Simulation summary

defect complex of an oxygen vacancy and an added nitrogen atom near the a-HfO<sub>2</sub>/a-InGaZn<sub>4</sub>O<sub>7</sub> heterointerface, 0.2 Å from interface 1 on the amorphous HfO<sub>2</sub> side
functional: HISS
remark: one site in one model; the passivant doesn't stay bonded at the defect; a nearby site is lower; a lower state of another sort isn't counted; includes a wider rearrangement of the stack; the same calculation in HSE06 missed its lab check
+5/+4 trap level above the valence band edge of amorphous InGaZn<sub>4</sub>O<sub>7</sub>: 2.14 eV
+5/+2 trap level above the valence band edge of amorphous InGaZn<sub>4</sub>O<sub>7</sub>: 2.37 eV